{"formula": "rhombohedral ordered LuMo0.5W0.5N3", "sg": "#146", "xc": "HSE06", "calculated smallest direct gap [eV]": 2.476, "median optical transition energy [eV]": 4.730}
{"formula": "monoclinic Ag4HgGe2Te7", "sg": "#9", "xc": "LDA", "remark": "doubtful: it includes the strain energy of another functional's geometry", "ΔEf [eV per atom]": 0.06}